First-principles data

According to AM05, CsRb<sub>2</sub>KH<sub>4</sub> (space group Cmmm, orthorhombic) has a volume per atom of 27.6 Å^3/atom. According to DSH, Na<sub>3</sub>Sr<sub>3</sub>AsSb<sub>2</sub> (space group P-62m, hexagonal) (under 1.5 GPa) has a theoretical direct band gap of 2.034 eV. According to hybrid DFT (HSE06), SrGeSO6 (space group P312) (remark: doubtful: it includes the strain energy of another functional's geometry) has a formation enthalpy of -1.71 eV atom⁻¹. At the PET-OMat-S (machine-learned potential) level, CoPtGe (space group F-43m, cubic) (remark: without LO-TO splitting) shows an ω<sub>max</sub>(Γ) of 245 cm-1. According to HSE06+D3(BJ), IF<sub>3</sub> (space group Cmc2<sub>1</sub>, orthorhombic) has a theoretical electronic band gap of 3.62 eV. At the r2SCAN+D3(BJ) level, hexagonal GaTe (space group P6<sub>3</sub>/mmc, hexagonal) (uniaxial strain ∥ [1-100]: -2.4%) shows a mean transverse normal strain of 0.512 %. According to PET-OMat-S (machine-learned potential), Ni<sub>3</sub>Sn<sub>4</sub> (space group C2/m, monoclinic) (+3.6% [010]/[100] shear strain) has a strain-induced change in total energy of 3.100 meV atom⁻¹ and a shearing stress (τ) of 1.519 GPa. According to PBEsol+DMFT, TiPt2S3Se3 (space group Cm) (-1.5% biaxial strain in the (001) plane) has a theoretical electronic band gap of 0.49 eV.